We ran rev-vdW-DF2//r2SCAN+rVV10 on the ligand transfer F* + TiBr4 → Br* + TiFBr3, which hands Br to a top Si atom (originally bonded to 3 O and 1 F) on α-cristobalite SiO2(101) with 4.9 F per nm² (1.63 nm² cell) (remark: r2SCAN+rVV10 missed its lab check on barriers) and found that its activation barrier (from the adsorbed state) is 1.31 eV, its transition-state energy (relative to the separated reactants) is 1.01 eV, its reverse barrier (from the adsorbed products) is 1.00 eV and its overall barrier (largest rise from any state to a later one, desorption included) is 1.31 eV.
We ran rev-vdW-DF2//r2SCAN+rVV10 on the reaction CH3(g) + H* → CH4(g) (abstraction by a radical) at a surface N atom on H/GaN(000-1) (H adatoms at 0.75 per surface atom, 1.05 nm² cell) (remark: r2SCAN+rVV10 missed its lab check on barriers) and found that its activation barrier (from the adsorbed state) is 0.33 eV, its transition-state energy (relative to the separated reactants) is 0.11 eV and its reverse barrier (from the adsorbed products) is 0.36 eV.
We ran HSE06-D3(BJ)//r2SCAN+rVV10 with a ωB97M-V cluster correction on the reaction F* + H* → HF(g) (recombinative desorption) at neighbouring atoms of two dimers in one row (Ge-F and Ge-H) on hydrogen-passivated (2×1) reconstruction of the germanium (001) surface, outside the reaction site (2.56 nm² surface cell) (remark: r2SCAN+rVV10 missed its lab check on barriers) and found that its activation barrier is 2.08 eV, its reverse barrier (from the adsorbed products) is 0.40 eV and its overall barrier (largest rise from any state to a later one, desorption included) is 2.09 eV.
When the reaction O-ZrCl3* + H2O → O-ZrCl2(OH)* + HCl (co-reactant's ligand exchange; following O-H* + ZrCl4 → O-ZrCl3* + HCl; the grafted Zr is bonded to one O and two OH of the surface) on hydroxylated hexagonal La2O3(0001), with 10.0 OH per nm² (1.20 nm² cell) is calculated with ωB97M-V//r2SCAN+rVV10 (remark: r2SCAN+rVV10 missed its lab check on barriers; the barrier may be largely the molecule's release from another site), the activation barrier (from the adsorbed state) is 1.03 eV, the transition-state energy (relative to the separated reactants) is 0.14 eV, the reverse barrier (from an intermediate) is 0.11 eV and the overall barrier (largest rise from any state to a later one, desorption included) is 1.50 eV.
We ran HSE06-D3(BJ)//r2SCAN+rVV10 on the reaction GeH3Cl(g) → GeH3* + Cl* (dissociative adsorption) at two neighbouring rebonded atoms at a step's foot (bare Si and bare Si) on otherwise H-covered Si(001)-(2×1) with SB steps (rebonded) (4.73 nm² surface cell) (remark: r2SCAN+rVV10 missed its lab check on barriers; a lower path may exist) and found that its activation barrier (from the adsorbed state) is 0.11 eV, its transition-state energy (relative to the separated reactants) is -0.50 eV, its reverse barrier is 2.59 eV and its overall barrier (largest rise from any state to a later one) is 0.11 eV.
When the ligand transfer F* + TiCl4 → Cl* + TiFCl3, which hands Cl to the added Al atom (originally bonded to 5 F; already with 2 Cl in place of as many F) on AlF3/α-AlF3(01-12) with one AlF3 unit added (1.92 nm² surface cell) is calculated with ωB97M-V//r2SCAN+rVV10 (remark: r2SCAN+rVV10 missed its lab check on barriers; a higher saddle may lie on the way; a lower path may exist; other bonds change too; the barrier may be largely the molecule's release from another site), the activation barrier (from the adsorbed state) is 0.84 eV, the transition-state energy (relative to the separated reactants) is -0.79 eV and the reverse barrier (from the adsorbed products) is 0.42 eV.
When the reaction Ge-O + NH3 → Ge-NH2 + H-O of one molecule with one Ge-O bond in glassy GeO2 (one typical bond, r = 1.76 Å, attacked Ge (O at 1.74, 1.75, 1.76 and 1.77 Å), leaving O (2 Ge, 126° to the bond)) is calculated with rev-vdW-DF2 on r2SCAN+rVV10 geometries (remark: barely checked against measurements; a learned potential made the glass; other bonds change too; probably about 0.2 eV too low, to judge by coupled cluster on molecules; the highest of 2 saddles; includes the molecule's move from another atom, where it may react more easily; the attacked bond doesn't fully break; a higher saddle may lie on the way), the activation barrier (from the molecule's lowest state beside the bond) is 1.69 eV.
When the etch step (*N)2(*NH)Si(SH) + HF(g) + H2O(g) → (*N)2(*NH)SiF + H2O(g) + H2S(g) (HF replacing SH, with H2O as the proton's relay) on β-Si3N4(0001) slab capped with 6.0 NH2/nm² and 6.0 NH/nm² (1.50 nm² surface cell) is calculated with HSE06-D3(BJ)//r2SCAN+rVV10 with a ωB97M-V cluster correction (remark: r2SCAN+rVV10 missed its lab check on barriers; a barrierless path may exist; a higher saddle may lie on the way), the activation barrier (from the adsorbed state) is 2.04 eV.
When the reaction Si2H6(g) → SiH3* + SiH3* (dissociative adsorption; SiH3 goes to the Ga atom and SiH3 to the As atom) at a threefold atom at the trench's edge and the dimer atom that it bears (bare Ga and bare As) on clean β2(2×4) reconstruction of GaAs(001) (2.55 nm² surface cell) is calculated with rev-vdW-DF2//r2SCAN+rVV10 (remark: r2SCAN+rVV10 missed its lab check on barriers), the activation barrier (from the adsorbed state) is 1.46 eV, the transition-state energy (relative to the separated reactants) is 0.96 eV, the reverse barrier is 1.89 eV and the overall barrier (largest rise from any state to a later one) is 1.46 eV.
We ran rev-vdW-DF2//r2SCAN+rVV10 on the reaction C2H5* + H* → C2H6(g) (recombinative desorption) at two bonded surface atoms (In-C2H5 and Sb-H) on otherwise clean InSb(110) (1.80 nm² cell) (remark: r2SCAN+rVV10 missed its lab check on barriers) and found that its activation barrier is 1.16 eV and its reverse barrier (from the adsorbed products) is 2.12 eV.
We ran ωB97M-V//r2SCAN+rVV10 on the reaction H2O(g) + Cl* → OH* + HCl(g) (exchange with a surface group; the molecule's H atom bonds to the surface group's Cl atom, and the rest of the molecule stays on the surface) at a surface In atom on otherwise H-covered InN(0001) (H on three top atoms in four, a neighbouring In bears H, 1.30 nm² cell) (remark: not checked against measurements; no saddle was found) and found that its activation barrier (from the adsorbed state) is 2.10 eV.
When the ligand transfer Cl* + Sn(acac)2 → acac* + SnCl(acac), which hands acac to a top Zn atom (originally bonded to 4 Cl) on δ-ZnCl2(100) (1.82 nm² cell) is calculated with ωB97M-V//r2SCAN+rVV10 (remark: r2SCAN+rVV10 missed its lab check on barriers; a lower path may exist; no saddle was found), the activation barrier (from the adsorbed state) is 1.07 eV.
We ran HSE06-D3(BJ)//r2SCAN+rVV10 on the reaction TiCl4 → TiCl3* + Cl* (dissociative adsorption) on bare InAs film surface, (110) orientation (1.57 nm² surface cell) (remark: r2SCAN+rVV10 missed its lab check on barriers) and found that its activation barrier (from the adsorbed state) is 0.19 eV, its transition-state energy (relative to the separated reactants) is -1.12 eV, its reverse barrier is 0.29 eV and its overall barrier (largest rise from any state to a later one) is 0.19 eV.
When the reaction H2O(g) → OH* + H* (dissociative adsorption; OH goes to the Ge atom and H to the Sn atom) at the two atoms of one dimer (bare Ge and bare Sn) on unpassivated, adsorbate-free Ge(001) surface, 2×1 (2.56 nm² surface cell) is calculated with rev-vdW-DF2//r2SCAN+rVV10 (remark: r2SCAN+rVV10 missed its lab check on barriers), the activation barrier (from the adsorbed state) is 1.21 eV, the transition-state energy (relative to the separated reactants) is 0.70 eV and the reverse barrier is 1.22 eV.
When the reaction I* + H* → HI(g) (recombinative desorption) at neighbouring atoms of two dimers in one row (Si-I and Ge-H) on otherwise clean Si(001)(2×1) (2.36 nm² supercell) is calculated with RPBE//r2SCAN+rVV10 (remark: r2SCAN+rVV10 missed its lab check on barriers; a state with two lone dangling bonds may have a lower, spin-polarized form; no saddle was found), the activation barrier is 1.54 eV.
When the reaction O-H* + InI3 → O-InI2* + HI (first ligand exchange) on hydroxylated (111) surface of bixbyite-type In2O3, bearing 3.4 bridging OH groups per square nanometre (1.78 nm² surface cell) is calculated with rev-vdW-DF2//r2SCAN+rVV10 (remark: r2SCAN+rVV10 missed its lab check on barriers; a barrierless path may exist; a lower path may exist; no saddle was found), the activation barrier (from the adsorbed state) is 2.00 eV.
We ran PBE0-D3(BJ) on r2SCAN+rVV10 geometries on the reaction Si-Si + CH3OH → Si-OCH3 + H-Si of one molecule with one Si-Si bond in hydrogenated amorphous silicon, with 10% H (modelled as H12Si108) (at one 2.45 Å bond picked for a low transition state, with the attacked Si bonded to 1 H and 3 Si, and the leaving Si to 4 Si at angles of 109°, 119° and 122° to the bond) (remark: barely checked against measurements; a learned potential made the glass; probably about 0.2 eV too low, to judge by coupled cluster on molecules) and found that its activation barrier (from the molecule's lowest state beside the bond) is 1.02 eV.
When the reaction O-H* + O-ZnEt* → (O)2Zn* + C2H6 (later ligand exchange; following O-H* + ZnEt2 → O-ZnEt* + C2H6; the grafted Zn is bonded to one O and two OH of the surface) on β-Ga2O3(010), hydroxylated, terminal OH 5.8 nm⁻², bridging OH 5.8 nm⁻² (1.37 nm² surface cell) is calculated with r2SCAN+rVV10 (remark: this method missed its lab check on barriers; a higher saddle may lie on the way), the activation barrier is 1.25 eV and the reverse barrier (from the adsorbed products) is 1.66 eV.
We ran PBE0-D3(BJ) on r2SCAN+rVV10 geometries on the reaction Nb-O + H2 → Nb-H + H-O of one molecule with one Nb-O bond in glassy Nb2O5 (at the bond with the lowest TS energy found) (remark: barely checked against measurements; a learned potential made the glass; probably about 0.2 eV too low, to judge by coupled cluster on molecules; the search is unsure in glasses with a metal; reducing the cations instead may be far more favourable; the attacked bond doesn't fully break) and found that its activation barrier (from the molecule's lowest state beside the bond) is 0.74 eV.
When the ligand transfer F* + WCl6 → Cl* + WFCl5, which hands Cl to a top Li atom (originally bonded to 5 F) on (100) surface of LiF (1.18 nm² surface cell) is calculated with r2SCAN+rVV10 (remark: this method missed its lab check on barriers; a higher saddle may lie on the way; a lower path may exist), the activation barrier (from the adsorbed state) is 1.25 eV, the transition-state energy (relative to the separated reactants) is 0.80 eV, the reverse barrier (from the adsorbed products) is 1.30 eV and the overall barrier (largest rise from any state to a later one, desorption included) is 1.25 eV.
We ran RPBE//r2SCAN+rVV10 on the reaction OH* + MeOH → OMe* + H2O (surface group's replacement) on non-crystalline InGaZnO4 bearing 6.9 surface OH groups per nm² (1.16 nm² supercell) (remark: not checked against measurements; one patch of a glass that a learned potential made; the barrier may be largely the molecule's release from another site) and found that its activation barrier (from the adsorbed state) is 0.87 eV, its transition-state energy (relative to the separated reactants) is 0.69 eV, its reverse barrier (from the adsorbed products) is 0.52 eV and its overall barrier (largest rise from any state to a later one, desorption included) is 0.87 eV.
We ran r2SCAN+rVV10 on the ligand transfer F* + B(CH3)3 → CH3* + BF(CH3)2, which hands CH3 to the added Zr atom (originally bonded to 6 F) on β-ZrF4(100) with one ZrF4 adunit (1.54 nm² surface cell) (remark: this method missed its lab check on barriers; a lower path may exist) and found that its activation barrier (from the adsorbed state) is 0.54 eV, its transition-state energy (relative to the separated reactants) is 0.19 eV, its reverse barrier (from the adsorbed products) is 0.05 eV and its overall barrier (largest rise from any state to a later one, desorption included) is 1.19 eV.
When the etch step *OH + *OH → *O + H2O(g) (H2O forming from OH and a neighbouring OH; once the site has reacted with 2 HCl) on unpassivated RuO2(110) surface (1.18 nm² surface cell) is calculated with r2SCAN+rVV10 (remark: not checked against measurements; r2SCAN+rVV10's magnetism here may be an artefact; the initial surface may have a lower form), the activation barrier is 2.30 eV and the reverse barrier (from the adsorbed products) is 1.27 eV.
When the ligand transfer O* + PCl3 → O-PCl2* + Cl*, which hands Cl to a top Mg atom (originally bonded to 5 O) on bare MgO(100) (1.41 nm² cell) is calculated with r2SCAN+rVV10 (remark: not checked against measurements; a higher saddle may lie on the way; the saddle covers only a later part of the step; the saddle may be that of another motion), the activation barrier (from the adsorbed state) is 0.55 eV and the transition-state energy (relative to the separated reactants) is -1.04 eV.
We ran RPBE//r2SCAN+rVV10 on the ligand transfer F* + Al(CH3)3 → CH3* + AlF(CH3)2, which hands CH3 to a top La atom (originally bonded to 9 F; already with 1 CH3 in place of as many F) on (0001) surface of LaF3 (1.33 nm² surface cell) (remark: r2SCAN+rVV10 missed its lab check on barriers; a higher saddle may lie on the way; a lower path may exist) and found that its activation barrier (from the adsorbed state) is 1.56 eV, its transition-state energy (relative to the separated reactants) is 1.45 eV and its reverse barrier (from the adsorbed products) is 0.42 eV.
When the reaction NMe2* → NMe* + CH3* (ligand's decomposition on a metal; following HNMe2 → NMe2* + H) on W(110) surface, no adsorbates or surface termination groups (1.13 nm² surface cell) is calculated with r2SCAN+rVV10 (remark: not checked against measurements), the activation barrier is 1.35 eV and the reverse barrier is 2.96 eV.
When the reaction Al-O + H2O → Al-OH + H-O of one molecule with one Al-O bond in glassy LaAlO3 (single typical site, bond length 1.78 Å, target Al coordination: 4 O, leaving O coordination: 2 Al and 1 La, angles to the bond at O: 114°, 122°) is calculated with PBE0-D3(BJ) on r2SCAN+rVV10 geometries (remark: barely checked against measurements; a learned potential made the glass; other bonds change too; probably about 0.2 eV too low, to judge by coupled cluster on molecules; the search is unsure in glasses with a metal; includes the molecule's move from another atom, where it may react more easily), the activation barrier (from the molecule's lowest state beside the bond) is 1.58 eV.
We ran rev-vdW-DF2//r2SCAN+rVV10 on the reaction Ga(CH3)2* → GaCH3* + CH3* (decomposition of an adsorbed fragment; the group's CH3 moves to a surface Ga atom that is bonded to its site, and its Ga atom bonds to a surface Ga atom that is bonded to its site) at two bonded surface atoms (Ga-CH3 and P-Ga(CH3)2) on otherwise clean GaP(110) (1.25 nm² cell) (remark: r2SCAN+rVV10 missed its lab check on barriers) and found that its activation barrier is 0.57 eV and its reverse barrier is 0.42 eV.
When the ligand transfer F* + AlCl(CH3)2 → Cl* + AlF(CH3)2, which hands Cl to a top Pb atom (originally bonded to 7 F) on PbF2(111) in the β phase (1.35 nm² surface cell) is calculated with ωB97M-V//r2SCAN+rVV10 (remark: r2SCAN+rVV10 missed its lab check on barriers; may include a rearrangement of the surface; no saddle was found; the barrier may be largely the molecule's release from another site), the activation barrier (from the adsorbed state) is 1.66 eV.
We ran RPBE//r2SCAN+rVV10 on the ligand transfer F* + BI3 → I* + BFI2, which hands I to a top Al atom (originally bonded to 3 O and 3 F) on fluorine-passivated α-Al2O3(0001) with 15.3 fluorine atoms per nm² (1.37 nm² surface cell) (remark: r2SCAN+rVV10 missed its lab check on barriers; a surface atom is also pulled from its site) and found that its activation barrier (from the adsorbed state) is 2.99 eV, its transition-state energy (relative to the separated reactants) is 3.21 eV, its reverse barrier (from the adsorbed products) is 1.52 eV and its overall barrier (largest rise from any state to a later one, desorption included) is 3.21 eV.
When the reaction O-H* + Si2Cl6 → O-Si(SiCl3)Cl2* + HCl (first ligand exchange; SiCl3 = trichlorosilyl) on non-crystalline HfO2 bearing 6.7 surface OH groups per nm² (1.19 nm² supercell) is calculated with HSE06-D3(BJ)//r2SCAN+rVV10 (remark: r2SCAN+rVV10 missed its lab check on barriers; a lower path may exist; one patch of a glass that a learned potential made; other bonds change too; the saddle covers only part of the step), the activation barrier (from the adsorbed state) is 0.68 eV, the transition-state energy (relative to the separated reactants) is -1.26 eV, the reverse barrier (from an intermediate) is 0.15 eV and the overall barrier (largest rise from any state to a later one, desorption included) is 0.77 eV.
We ran RPBE//r2SCAN+rVV10 on the reaction OH* + tBuOH → OtBu* + H2O (surface group's replacement) on hydroxylated (001) surface of anatase TiO2, bearing 4.7 terminal OH groups per square nanometre (1.28 nm² surface cell) (remark: not checked against measurements) and found that its activation barrier (from the adsorbed state) is 1.04 eV, its transition-state energy (relative to the separated reactants) is 0.76 eV, its reverse barrier (from the adsorbed products) is 0.17 eV and its overall barrier (largest rise from any state to a later one, desorption included) is 1.04 eV.